| Crystal | Functional | Ta–N bond length in the adsorbate [Å] |
|---|---|---|
| adsorbed Ta(CH3OH)(CH3O)3N on ε-TaN(10-11) (N termination) | rev-vdW-DF2 | 1.90 |